DFT results

ScCoCuSn (space group F-43m), neutral point defect Sn_Sc, calculated in a cell of 32 atoms
functional: PBEsol
remark: doubtful: the cells may differ in a second way, such as a distortion that only some of them made, so their differences needn't come from the stated change
density of electronic states g(E) within roughly 0.4 eV on either side of the Fermi level: 0.652 states/eV per atom

Y4AsTe3 (space group Cmmm), neutral point defect N_i, calculated in a cell of 32 atoms
functional: r2SCAN-L
density of electronic states g(E) within roughly 0.4 eV on either side of the Fermi level: 0.399 states/eV per atom